Computed values

With PBEsol, we obtain for CaLa2Cu (space group P4/mmm) (remark: without LO-TO splitting) a top zone-centre optical mode of 128 cm⁻¹.
With LDA, we obtain for ordered Hg0.5Zn0.5SnBi2 (space group I-4) (remark: without LO-TO splitting) a top zone-centre optical mode of 168 cm⁻¹.
With MACE-MPA-0 (machine-learned potential), we obtain for Zn2In2O5 (space group R3m) (remark: without LO-TO splitting) a top zone-centre optical mode of 640 cm⁻¹.
With r²SCAN, we obtain for CuGeAsS (space group R3m) (remark: without LO-TO splitting) a top zone-centre optical mode of 379 cm⁻¹.